First-principles data

| Formula | Symmetry | System | Method | Remark | Result |
|---|---|---|---|---|---|
| CrB-type SrSi | Cmcm | r2SCAN structure, axes c < a < b | r2SCAN | - | ballistic conductance per area (across the (001) plane) 0.225 ×10¹⁵ S/m²; ballistic conductance per area (across the (100) plane) 0.150 ×10¹⁵ S/m²; ballistic conductance per area (across the (010) plane) 0.0979 ×10¹⁵ S/m²; ballistic conductance per area (across the (110) plane) 0.148 ×10¹⁵ S/m²; ballistic conductance per area (across the (101) plane) 0.201 ×10¹⁵ S/m²; ballistic conductance per area (across the (011) plane) 0.215 ×10¹⁵ S/m² |
| Cu | Fm-3m | complex of two sulfur atoms replacing two copper atoms, 108-site supercell, 3.12 Å apart, on lattice sites 2.53 Å apart, sharing no host neighbours | r2SCAN | this method missed its lab check on indium's pairs in Cu and Ag; the interaction reaches far, so further shells and periodic images may matter | binding energy (positive if they attract) 0.376 eV |
| Nb | Im-3m | interstitial Co diffusion | RPBE on r²SCAN geometries | not checked against measurements | solution energy at the highest saddle (against bulk Co) 2.02 eV |
| clean Mo(110) surface | - | reaction SiPh(OMe)3 → C9H13O3Si* + H* (by C-H scission; SiPh(OMe)3 = trimethoxy(phenyl)silane), 1.12 nm² cell, gas at 10 Pa | transition-state theory on optB88-vdW//r²SCAN+rVV10 | r2SCAN+rVV10 missed its lab check on sticking probabilities; crowded by its periodic images; with estimated vibrations | log10 of the net rate per site in s⁻¹, ignoring competing reactions (150 °C) 2.6; log10 of the net rate per site in s⁻¹, ignoring competing reactions (250 °C) 4.0; log10 of the net rate per site in s⁻¹, ignoring competing reactions (350 °C) 4.2; log10 of the net rate per site in s⁻¹, ignoring competing reactions (450 °C) 4.1 |
| amorphous HfO2 between TiN(001) electrodes with 5.2 more O per nm² | - | N atom (bonded to 6 Ti at 2.08 to 2.16 Å; 3.0 Å from the defect's centre; 2.2 Å into the electrode from the electrode's outer plane) at an N vacancy (4.3 Å into the electrode from the electrode's outer plane) in a stack | r²SCAN ΔSCF | atoms' shifts narrowly missed their lab check; one small model of the interface; the stack has a lower, rebuilt form; includes a wider rearrangement of the stack | core-level N 1s binding energy (from the Fermi level, calibrated to one measured line) 397.22 eV; core-level N 1s binding-energy shift (relative to the mean line inside the electrode without the defect) -0.07 eV |
| amorphous InGaZnO4 quenched at 3 K/ps | - | O atom (bonded to 1 In and 2 Ga; 3.15 Å from the defect) at an O vacancy holding one H (charge +1; as H on metal; the missing O was bonded to 3 In; nearest metals In at 1.9 Å, In at 2.2 Å, In at 2.3 Å, Ga at 2.9 Å and Ga at 3.5 Å) | r2SCAN | such values missed their lab check; a learned potential made the glass | quadrupole coupling C_Q of ¹⁷O 2.58 MHz; field-gradient asymmetry η 0.58 |
| α-quartz SiO2 | P3221 | interstitial N (N_i) | r2SCAN | the spin is unsure; a lower state may be missing | local moment on the N atom (charge +2, in its PAW sphere) 0.33 μB; local moment on the N atom (charge 0, in its PAW sphere) 0.24 μB |
| gaseous AsH2(NCO) | - | name: (isocyanato)arsine | ωB97M-V without VV10//ωB97X-D3(BJ) | - | dipole moment 2.84 D |
| isolated system of one neutral phosphorus atom and one neutral tantalum atom | - | lowest electronic state found, relative to the separate atoms | scalar-relativistic ωB97M-V | not checked against measurements | interaction energy (0.25 Å apart) 10188.1 eV; interaction energy (0.3 Å apart) 6472.8 eV; interaction energy (0.35 Å apart) 4327.4 eV; interaction energy (0.4 Å apart) 3005.8 eV; interaction energy (0.45 Å apart) 2136.0 eV; interaction energy (0.5 Å apart) 1536.1 eV |
| amorphous Si3N4 with 4.3 NH2 and 4.3 NH per nm² | - | reaction N-H* + Hf(MeCp)2Me2 → N-Hf(MeCp)2Me* + CH4 (Hf(MeCp)2Me2 = dimethylbis(methylcyclopentadienyl)hafnium) at a full inhibitor layer of acetic acid (bound by AcOH + NH2* → C2H3O2* + NH3; 4.3 per nm²), less one molecule per cell,, 1.16 nm² cell | ωB97M-V//r²SCAN+rVV10 | not checked against measurements; its edge-sharing tetrahedra may be unusually reactive; one patch of a glass that a learned potential made; the slab has a lower form | transition-state energy (relative to the separated reactants) 0.88 eV; shift of the transition-state energy by the inhibitor (inhibited less uninhibited surface, each at its best site) 0.69 eV; reaction energy (from the separated reactants to the adsorbed products) -1.01 eV; reaction energy (from the separated reactants to the separated products) -0.78 eV |
| isolated system of one neutral fluorine atom and one neutral xenon atom | - | lowest electronic state found, relative to the separate atoms | scalar-relativistic CCSD(T) | not checked against measurements | interaction energy (1.8 Å apart) 1.263 eV; interaction energy (2 Å apart) 0.216 eV; interaction energy (2.2 Å apart) -0.071 eV |
| TiO2:Al,F (rutile, 1 Al_Ti + 1 F_O in 8 f.u.) | - | lowest arrangement found, (101) film clamped to the lattice of SnO2, space group P1, the ideal rutile cell's axes | r²SCAN+rVV10 | not checked against measurements; for one orientation of the dopants; the cell is polar, so this may be a frozen ferroelectric's response; undoped rutile TiO2 comes out much too soft; includes local shifts around the defects | ionic polarization from formal charges 22.6 μC/cm² |
| Si(111) capped by a monolayer of H, one on each topmost Si | - | etch step (*Si)GeF3 + F(g) → *Si• + GeF4(g) (F• breaking the last Ge-Si back bond, from the Ge side), 1.15 nm² cell | rev-vdW-DF2//r²SCAN+rVV10 | r2SCAN+rVV10 missed its lab check on barriers; a barrierless path may exist; a lower path may exist; its electronic state is in doubt; no saddle was found; semilocal DFT tends to lower or remove radicals' barriers | activation barrier (from the start of the path) 0.66 eV; overall barrier (largest rise from any state to a later one, desorption included) 0.66 eV |
| gaseous ZnClI | - | name: chloroiodozinc | PBE0-D3(BJ)//ωB97X-D3(BJ) | - | vertical ionization energy 10.00 eV |
| Al5W | P6322 | 0.2 at.% excess W | RPBE + transition-state theory with r²SCAN vibrations | the same calculation in r2SCAN missed its lab check on diffusion in compounds; a lower path may exist | Arrhenius activation energy at 300 °C of the net-transport (not tracer) diffusivity of Al (in the basal plane) 1.56 eV; log10 of the net-transport (not tracer) diffusivity of Al in cm²/s at 100 °C (in the basal plane) -22.9; log10 of the net-transport (not tracer) diffusivity of Al in cm²/s at 300 °C (in the basal plane) -15.6; log10 of the net-transport (not tracer) diffusivity of Al in cm²/s at 400 °C (in the basal plane) -13.6 |
| CHCHO* → CHCO* + H* on Rh(211) | - | - | harmonic transition-state theory on optB88-vdW//rev-vdW-DF2 | the same calculation in rev-vdW-DF2 missed its lab check on barriers | log10 of the forward rate constant in s⁻¹ (200 °C) 4.3; log10 of the forward rate constant in s⁻¹ (300 °C) 5.9; log10 of the forward rate constant in s⁻¹ (400 °C) 6.9; log10 of the backward rate constant in s⁻¹ (300 °C, per site at unit coverages) 0.6 |